ordered Zr₃In₀.₇₅Ga₀.₂₅ (P4/mmm, No. 123), neutral point defect V_{In} (site 1 of 2), 32-atom cell by PBEsol -> density of states within about 0.4 eV of the Fermi energy 0.979 states/eV per atom
Ag3 La1 Zn2 (P6/mmm, No. 191) by HISS -> density of states within about 0.4 eV of the Fermi energy 0.458 states/eV per atom